Calculated properties

single layer PbGeSe2 of SnS type (upper: Ge and Se, lower: Pb and Se), relaxed from a polar start by DFT (r2SCAN) (remark: not checked against measurements) → armchair-direction cell parameter 4.564 Å, lattice parameter in the zigzag direction 4.090 Å, height difference h between the uppermost and lowermost atomic planes 2.74 Å, armchair component of the polar cation displacement 0.422 Å, in-plane electric polarisation (P_2D) 324 pC/m, electrostatic potential jump across the slab, top minus bottom vacuum -1.107 V
Janus monolayer of SnS-type Si2SeTe with the SiSe half above and the SiTe half below, relaxed from a polar start by r2SCAN+rVV10 (remark: not checked against measurements; another form is lower than the polar one) → armchair-direction cell parameter 4.465 Å, lattice parameter in the zigzag direction 3.864 Å, height difference h between the uppermost and lowermost atomic planes 2.60 Å, armchair component of the polar cation displacement 0.496 Å, electrostatic potential jump across the slab, top minus bottom vacuum -0.163 V